| Crystal | Functional | Remark | ε(+/2+) − Ev [eV] | Ec − ε(+/2+) [eV] | Fermi-level position of the +2/+1 charge-state transition, with the vacuum level as zero [eV] |
|---|---|---|---|---|---|
| single Sn atom adsorbed on a suspended 2H-WS2 monolayer | dielectric-dependent range-separated hybrid r2SCAN | a charge is only barely stable; such values missed their lab check | 0.12 | 2.81 | -6.31 |